Computed values

r2SCAN run on Gd2Co7-type Pr2Ni7 (remark: 4f moments left out) finished: magnetic moment = 0.2 Bohr magnetons per atom [experiment: Pr2Ni7 (phase not stated): saturation moment per atom = 0.484 μB (probably not fully saturated)]
r2SCANh run on triclinic Ba5BiIr4O18 (P1) finished: calculated smallest direct gap = 1.65 eV, crystallographic density D_x = 7.41 g cm⁻³, energy relative to the most stable decomposition products = 28 meV per atom
r2SCAN+rVV10 run on tetragonal InSi2Sb (I-42d) (remark: with most of the surface rearranged) finished: elongation of the crystal's equilibrium form = 1, Wulff shape flatness = 1.1, dominant facet family's share of the equilibrium crystal shape (ECS) area = 36 %, average surface energy of the equilibrium crystal shape = 0.809 J m⁻², formation energy of a 5 nm nanoparticle = 0.386 eV atom⁻¹, sphericity Ψ of the equilibrium particle shape = 0.97
r2SCAN run on trigonal Ni2V4O9 (P-3c1) finished: average surface energy of the equilibrium crystal shape = 1.19 J m⁻², dominant facet family's share of the equilibrium crystal shape (ECS) area = 25 %, Wulff shape flatness = 1.3, elongation of the crystal's equilibrium form = 1, sphericity Ψ of the equilibrium particle shape = 0.95, formation energy of a 5 nm nanoparticle = -2.174 eV atom⁻¹
r2SCAN run on monoclinic Ni3IrSb8 (P2/m) finished: crystallographic density D_x = 8.61 g cm⁻³, energy relative to the most stable decomposition products = 29 meV per atom, E_coh = 3.70 eV atom⁻¹, D(E_F) = 0.35 per eV per atom
DD-RSH-CAM run on tetragonal ordered BeTe0.5Se0.5 (I-42d) finished: calculated E_g (DD-RSH-CAM) = 3.12 eV
r2SCAN+rVV10 run on monoclinic USnTe4 (P2/m) finished: maximum local magnetic moment = 1.96 μ_B, saturation magnetization = 0.00 T, absolute spin polarisation at the Fermi level = 0.00 %, energy of the lowest non-ferromagnetic order relative to the ferromagnetic state = -95 meV per magnetic atom
r2SCAN run on monoclinic Pd16B3 (C2/c), selenium in an interstitial position finished: Se binding energy (one added atom) = -1.53 eV, effective volume of one added selenium atom = 25.0 Å^3, change in total magnetic moment of the cell on adding one Se atom = 0.00 μ_B
r2SCAN+U run on orthorhombic MgW2O6 (Pmn2_1) finished: surface oxygen vacancy formation energy = 4.27 eV
r2SCAN0 run on cubic Ba16O15S (Im-3m) finished: atomic volume = 22 A^3/atom
an optimally tuned hybrid (PBE-based, with a spin-orbit correction) run on spinel ZnIn2O4 (Fd-3m) finished: calculated smallest vertical gap minus fundamental gap at the optimally tuned hybrid level = 0.02 eV
r2SCAN run on Mn2FeGaN (C2/m), (001) surface finished: γ_surf = 1.4 J m⁻²